DFT results

underdense amorphous InGaZnO4 of density 5.53 g/cm³, In atom (neighbours O at 2.07, 2.07, 2.15, 2.16 and 2.29 Å; nearest metal Ga at 2.91 Å; 2.43 Å from the defect) at an O vacancy (charge +1; the missing O was bonded to 3 In; nearest metals In at 2.1 Å, In at 2.3 Å, In at 2.4 Å, Ga at 3.6 Å and Zn at 3.7 Å) | r²SCAN (remark: a learned potential made the glass; this form is never the stable one in HSE06) | s-orbital spin population in the atom's PAW sphere 0.004 electrons | p-projected spin density integrated over the atomic PAW sphere 0.002 electrons | d component of the site-projected spin magnetisation (PAW sphere) 0.002 electrons